At the r2SCAN level, a Ga atom (bonded to 4 O; 3.68 Å from the defect) at interstitial H (charge -1; as H on metal; nearest metals Zn at 1.6 Å, In at 2.1 Å, Zn at 2.6 Å, Zn at 2.7 Å and Zn at 3.1 Å) in amorphous 3:1:2 indium-gallium-zinc oxide (remark: such values missed their lab check; a learned potential made the glass; usually not the lowest form at this charge; the sign means little, as η is near 1) shows a C_Q (e²qQ/h) of ⁷¹Ga of 13.5 MHz and an electric field gradient asymmetry parameter of 0.99.